Computed values

| formula | space group | case | theory | remark | cell volume per atom [A^3/atom] |
|---|---|---|---|---|---|
| ScWAs2 | P-6m2 | at 7.5 GPa | PET-OMat-S (machine-learned potential) | - | 17.8 |
| Mg4Ag3Au | Im-3m | ε_biax = -1.5% in the (001) plane | PBEsol | doubtful: the k-mesh, or the interpolation on it, may be too coarse | 17.4 |
| GeSn2 | P-3m1 | at 3 GPa | r²SCAN | - | 29.4 |
| Ga2Al2GeO8 | C2/m | +1.2% uniaxial strain along [001] | PBE | - | 11.0 |